Relaxed structures from a DFT study of these cases:
- the reaction Sn(CF3COO)3* + F* + CF3COOH(g) → Sn(CF3COO)4* + HF(g) at a top Sn atom (originally bonded to 5 O and 1 F) on fluorinated rutile SnO2(110), with 9.3 F per nm²
- the reaction Sn(CF3COO)4* → Sn vacancy + Sn(CF3COO)4(g) at a top Sn atom (originally bonded to 5 O and 1 F) on fluorinated rutile SnO2(110), with 9.3 F per nm²
- the reaction Sn* + 4 F* → Sn vacancy + SnF4(g) at a top Sn atom (originally bonded to 5 O and 1 F) on fluorinated rutile SnO2(110), with 9.3 F per nm²
- the reaction Sn* + 4 F* + 4 CF3COOH(g) → Sn vacancy + Sn(CF3COO)4(g) + 4 HF(g) at a top Sn atom (originally bonded to 5 O and 1 F) on fluorinated rutile SnO2(110), with 9.3 F per nm²
- a top Sn atom (originally bonded to 5 O and 1 F) carrying 3 CF3COO (the surface has 3 F fewer) on fluorinated rutile SnO2(110), with 9.3 F per nm²
- a top Sn atom (originally bonded to 5 O and 1 F) carrying 4 CF3COO (the surface has 4 F fewer) on fluorinated rutile SnO2(110), with 9.3 F per nm²

They can include metastable forms and reference structures, such as a clean host or a free molecule. Learned potentials proposed many of the starting structures, and made any amorphous part.

A slab (C8F32O92Sn48), relaxed in r2SCAN+rVV10 with the first 78 atoms held:
180
Lattice="11.7086 0 0 4.0184 10.9974 0 0 0 35" pbc="T T F"
F 2.622 1.834 6.001
F 5.241 3.667 6.001
F 7.865 5.499 6.001
F 10.487 7.33 6.001
F 13.108 9.16 6
F 4.019 10.996 6
F 7.162 0.92 6.77
F 9.783 2.751 6.77
F 12.404 4.586 6.769
F 3.317 6.419 6.77
F 5.939 8.251 6.77
F 8.559 10.085 6.769
Sn 11.705 0.003 7.896
Sn 2.618 1.837 7.897
Sn 5.239 3.67 7.898
Sn 7.86 5.502 7.898
Sn 10.481 7.336 7.897
Sn 13.102 9.168 7.897
O 9.626 0.187 8.003
O 4.697 1.655 8.011
O 12.247 2.02 8.004
O 7.318 3.487 8.01
O 3.159 3.853 8.006
O 9.939 5.321 8.011
O 5.781 5.686 8.006
O 12.56 7.154 8.012
O 8.402 7.519 8.005
O 3.473 8.987 8.01
O 11.023 9.352 8.005
O 6.094 10.82 8.011
Sn 5.851 0.004 8.1
Sn 8.472 1.837 8.101
Sn 11.093 3.67 8.098
Sn 13.714 5.503 8.1
Sn 4.627 7.336 8.1
Sn 7.248 9.169 8.099
O 7.161 0.921 9.353
O 9.782 2.755 9.352
O 12.402 4.587 9.352
O 3.316 6.42 9.352
O 5.937 8.254 9.352
O 8.558 10.087 9.352
O 11.704 0.006 9.982
O 2.617 1.838 9.983
O 5.239 3.671 9.983
O 7.86 5.503 9.983
O 10.481 7.336 9.983
O 13.102 9.17 9.983
Sn 1.308 0.92 11.277
Sn 3.929 2.753 11.277
Sn 6.55 4.586 11.278
Sn 9.171 6.419 11.278
Sn 11.792 8.252 11.277
Sn 14.413 10.085 11.277
O 9.217 0.772 11.363
Sn 7.162 0.921 11.416
O 5.106 1.071 11.364
O 11.839 2.604 11.364
Sn 9.783 2.753 11.415
O 7.727 2.903 11.363
O 2.751 4.437 11.364
Sn 12.404 4.586 11.414
O 10.348 4.736 11.364
O 5.373 6.27 11.362
Sn 3.317 6.42 11.415
O 12.969 6.569 11.362
O 7.994 8.103 11.363
Sn 5.938 8.252 11.415
O 3.882 8.402 11.363
O 10.614 9.936 11.362
Sn 8.559 10.085 11.415
O 6.503 10.235 11.362
O 11.706 0.004 12.594
O 2.618 1.837 12.595
O 5.239 3.671 12.595
O 7.86 5.504 12.595
O 10.482 7.336 12.595
O 13.102 9.169 12.594
O 7.169 0.916 13.409
O 5.941 8.262 13.437
O 9.78 2.715 13.453
O 12.416 4.572 13.458
O 3.305 6.386 13.451
O 8.596 10.11 13.473
Sn 2.63 1.836 14.638
Sn 5.256 3.663 14.638
Sn 10.487 7.323 14.631
Sn 4.02 10.983 14.628
O 9.668 0.128 14.726
O 4.667 1.697 14.672
O 12.286 1.97 14.738
O 7.302 3.547 14.687
Sn 11.085 3.656 14.739
O 3.187 3.82 14.732
O 9.908 5.344 14.677
Sn 7.862 5.51 14.661
O 5.801 5.665 14.706
O 12.551 7.171 14.681
Sn 4.61 7.325 14.704
O 8.417 7.497 14.682
O 3.439 8.997 14.684
Sn 7.283 9.19 14.717
Sn 13.084 9.165 14.658
O 11.04 9.302 14.679
O 6.087 10.847 14.674
Sn 5.901 0.036 14.805
Sn 8.432 1.802 14.792
Sn 13.711 5.492 14.802
O 7.137 0.95 16.033
O 9.778 2.747 16.021
O 5.924 8.287 15.977
O 12.388 4.564 16.071
O 3.35 6.432 16.084
O 8.539 10.134 16.13
O 2.725 1.729 16.732
O 5.257 3.687 16.714
O 10.458 7.328 16.661
O 4.096 10.883 16.693
O 7.835 5.57 16.767
O 13.064 9.085 16.756
Sn 1.297 0.899 17.937
F 7.815 3.089 17.921
Sn 5.912 8.276 17.947
O 11.867 2.536 18.006
Sn 9.821 2.626 18.044
Sn 3.957 2.77 17.993
O 2.783 4.397 18.044
Sn 6.514 4.629 18.012
O 12.981 6.521 18.045
Sn 11.768 8.13 18.032
Sn 14.366 10.096 17.955
O 9.347 0.734 18.117
O 10.303 4.649 18.075
Sn 9.229 6.415 18.054
O 7.922 8.101 18.096
O 3.891 8.45 18.148
F 10.562 9.862 18.105
Sn 12.387 4.546 18.158
O 5.4 6.319 18.17
Sn 3.301 6.404 18.169
Sn 8.534 10.114 18.172
O 6.457 10.227 18.267
O 4.896 1.053 18.685
F 2.441 1.931 19.258
O 5.393 3.514 19.324
F 7.84 5.492 19.33
O 10.457 7.361 19.287
F 13.081 9.133 19.307
F 4.069 10.965 19.299
O 9.7 2.646 20.132
F 12.4 4.442 20.058
F 3.358 6.476 20.072
O 7.657 1.772 20.202
O 8.57 9.585 20.202
Sn 5.611 1.861 20.585
C 8.76 2.061 20.721
C 9.421 9.852 21.086
O 10.132 10.875 21.181
O 3.391 3.453 21.34
O 3.836 1.269 21.453
F 0.968 1.362 21.609
C 3.114 2.332 21.695
O 7.536 4.186 21.715
F 9.845 0.372 21.869
F 8.886 7.713 21.985
C 9.16 1.503 22.111
F 10.913 8.446 22.238
C 9.628 8.789 22.199
C 1.804 2.009 22.449
O 5.916 2.767 22.374
C 6.746 3.758 22.526
F 9.933 2.347 22.773
F 8.101 1.198 22.855
F 1.21 3.11 22.871
F 9.287 9.33 23.371
F 2.033 1.208 23.494
C 6.668 4.342 23.959
F 7.302 5.508 24.025
F 5.404 4.519 24.346
F 7.256 3.486 24.809

A slab (C8F32O92Sn48), relaxed in r2SCAN+rVV10 with the first 78 atoms held:
180
Lattice="11.7086 0 0 4.0184 10.9974 0 0 0 35" pbc="T T F"
F 2.622 1.834 6.001
F 5.241 3.667 6.001
F 7.865 5.499 6.001
F 10.487 7.33 6.001
F 13.108 9.16 6
F 4.019 10.996 6
F 7.162 0.92 6.77
F 9.783 2.751 6.77
F 12.404 4.586 6.769
F 3.317 6.419 6.77
F 5.939 8.251 6.77
F 8.559 10.085 6.769
Sn 11.705 0.003 7.896
Sn 2.618 1.837 7.897
Sn 5.239 3.67 7.898
Sn 7.86 5.502 7.898
Sn 10.481 7.336 7.897
Sn 13.102 9.168 7.897
O 9.626 0.187 8.003
O 4.697 1.655 8.011
O 12.247 2.02 8.004
O 7.318 3.487 8.01
O 3.159 3.853 8.006
O 9.939 5.321 8.011
O 5.781 5.686 8.006
O 12.56 7.154 8.012
O 8.402 7.519 8.005
O 3.473 8.987 8.01
O 11.023 9.352 8.005
O 6.094 10.82 8.011
Sn 5.851 0.004 8.1
Sn 8.472 1.837 8.101
Sn 11.093 3.67 8.098
Sn 13.714 5.503 8.1
Sn 4.627 7.336 8.1
Sn 7.248 9.169 8.099
O 7.161 0.921 9.353
O 9.782 2.755 9.352
O 12.402 4.587 9.352
O 3.316 6.42 9.352
O 5.937 8.254 9.352
O 8.558 10.087 9.352
O 11.704 0.006 9.982
O 2.617 1.838 9.983
O 5.239 3.671 9.983
O 7.86 5.503 9.983
O 10.481 7.336 9.983
O 13.102 9.17 9.983
Sn 1.308 0.92 11.277
Sn 3.929 2.753 11.277
Sn 6.55 4.586 11.278
Sn 9.171 6.419 11.278
Sn 11.792 8.252 11.277
Sn 14.413 10.085 11.277
O 9.217 0.772 11.363
Sn 7.162 0.921 11.416
O 5.106 1.071 11.364
O 11.839 2.604 11.364
Sn 9.783 2.753 11.415
O 7.727 2.903 11.363
O 2.751 4.437 11.364
Sn 12.404 4.586 11.414
O 10.348 4.736 11.364
O 5.373 6.27 11.362
Sn 3.317 6.42 11.415
O 12.969 6.569 11.362
O 7.994 8.103 11.363
Sn 5.938 8.252 11.415
O 3.882 8.402 11.363
O 10.614 9.936 11.362
Sn 8.559 10.085 11.415
O 6.503 10.235 11.362
O 11.706 0.004 12.594
O 2.618 1.837 12.595
O 5.239 3.671 12.595
O 7.86 5.504 12.595
O 10.482 7.336 12.595
O 13.102 9.169 12.594
O 7.168 0.924 13.407
O 5.937 8.265 13.439
O 9.778 2.72 13.459
O 12.408 4.576 13.459
O 3.307 6.393 13.453
O 8.589 10.11 13.468
Sn 2.624 1.837 14.63
Sn 5.256 3.668 14.63
Sn 10.488 7.323 14.627
Sn 4.015 10.989 14.637
O 9.665 0.132 14.722
O 4.663 1.698 14.682
O 12.282 1.973 14.729
O 7.306 3.549 14.684
Sn 11.081 3.655 14.75
O 3.184 3.82 14.724
O 9.904 5.341 14.684
Sn 7.859 5.512 14.661
O 5.803 5.67 14.692
O 12.555 7.175 14.688
Sn 4.613 7.33 14.713
O 8.417 7.497 14.685
O 3.441 9.003 14.697
Sn 7.276 9.188 14.718
Sn 13.085 9.168 14.663
O 11.042 9.303 14.671
O 6.078 10.847 14.684
Sn 5.903 0.037 14.793
Sn 8.433 1.808 14.795
Sn 13.712 5.493 14.798
O 7.142 0.943 16.031
O 9.793 2.715 16.046
O 5.922 8.291 15.997
O 12.394 4.558 16.069
O 3.355 6.43 16.083
O 8.538 10.137 16.102
O 10.467 7.322 16.65
O 2.689 1.742 16.721
O 5.257 3.705 16.686
O 4.063 10.926 16.719
O 7.827 5.56 16.771
O 13.066 9.118 16.766
Sn 3.948 2.761 17.936
F 7.804 3.062 17.914
Sn 1.301 0.914 17.964
O 2.78 4.397 18.032
Sn 6.505 4.623 18.02
O 10.311 4.656 18.04
Sn 9.229 6.414 18.032
O 12.995 6.532 18.025
Sn 11.772 8.128 18.029
Sn 5.916 8.292 17.982
F 10.568 9.841 17.999
Sn 14.361 10.114 17.988
O 11.872 2.547 18.065
Sn 9.821 2.636 18.083
O 7.933 8.102 18.081
Sn 8.568 10.103 18.129
Sn 12.392 4.561 18.154
O 5.409 6.326 18.18
Sn 3.312 6.405 18.162
O 3.891 8.457 18.17
O 6.477 10.25 18.229
O 9.357 0.754 18.302
O 4.888 1.048 18.637
F 2.482 1.927 19.303
O 5.336 3.488 19.252
F 7.868 5.449 19.336
O 10.453 7.351 19.271
F 13.097 9.102 19.309
F 4.116 10.952 19.336
F 12.424 4.527 20.06
F 3.355 6.404 20.074
O 9.768 2.935 20.179
O 8.488 9.673 20.181
O 6.911 0.12 20.418
O 7.581 2.736 20.524
Sn 5.649 1.859 20.553
F 6.065 8.779 20.714
C 8.753 2.896 20.914
C 7.815 10.386 20.974
O 3.996 0.568 21.3
O 5.868 4.965 21.524
C 6.606 9.654 21.624
C 7.076 0.063 21.678
F 11.626 8.77 21.739
O 4.657 3.066 21.83
F 13.265 10.194 21.857
C 4.938 4.346 21.97
F 5.658 10.492 21.989
C 12.004 9.947 22.232
O 6.538 0.896 22.429
C 9.043 3.065 22.427
F 2.64 4.783 22.423
F 9.987 3.97 22.631
F 7.009 8.938 22.663
F 9.468 1.878 22.896
C 3.869 5.017 22.875
F 4.066 6.331 22.94
F 7.945 3.413 23.086
F 11.949 9.906 23.554
F 3.963 4.52 24.122
